First-principles data

Formula	Symmetry	Case	Functional	Remark	Work function φ [eV]
TaWGe (10-10) surface	P-62m	18.3 Å thick	r²SCAN+SOC	-	4.62
Ni₃Cu₂Al (0001) surface	P-3m1	6.2 Å thick	HSE	doubtful	4.95
Pt₇Ag₄ (001) surface	C2/m	6.7 Å thick	GGA-PBEsol	-	5.61
BaMgCu2	P63/mmc	(11-20) surface, 9.0 Å film	r²SCAN	-	2.87
Au₇Zn₂Ga₂ (010) surface	Imm2	18.5 Å thick	HISS	-	4.75
Pt2Cu	Cmcm	(100) surface, 7.5 Å film	GGA-PBEsol	-	5.35
Ru₂ZnAl₃ (101) surface	P4/mmm	8.7 Å thick	HISS+SOC	-	3.85
Pb3Sn2SeTe4	I4/mmm	(100) surface, 6.7 Å film	HSE	doubtful	4.25